Calculated properties

compound  symmetry  method  remark  magnetic moment [μB per atom]
BaCuGe  Pnma  DFT-r2SCAN  -  0.00
platinum monoboride  Cmcm, orthorhombic  DFT-r2SCAN  -  0.00
Ta2Se2S  R3m  r2SCAN+rVV10  -  0.00
ThTeF₂  Cmcm, orthorhombic  r2SCAN+D4  -  0.00
KBaI3  R-3  r2SCAN+rVV10  -  0.00
ordered Hf₀.₅Ti₀.₅N  P6₃/mmc, hexagonal  DFT-r2SCAN  -  0.00
Ti₄MoSiSb₂  I4/mcm, tetragonal  DFT-r2SCAN  the magnetic order is undecided  0.07
Ta₄SiSb₂  I4/mcm, tetragonal  DFT-r2SCAN  -  0.00
K₂Cu₅Te₅  Cmcm, orthorhombic  r2SCAN+rVV10  -  0.00
TlGaF₆  Pmmm, orthorhombic  optB86b-vdW  -  0.00
Ag2GeTe3  Imm2  r2SCAN+rVV10  -  0.00
YCuO₃  P6₃/mmc, hexagonal  DFT-r2SCAN  -  0.00
Sr₂ScSn₂  Cmcm, orthorhombic  DFT-r2SCAN  the magnetic order is undecided  0.21
Li2Pt  P6/mmm  DFT-r2SCAN  -  0.00
Mg₂Pt  Pnma, orthorhombic  DFT-r2SCAN  -  0.00
Li₂ZrMoO₆  R3, rhombohedral  r2SCAN+rVV10  -  0.00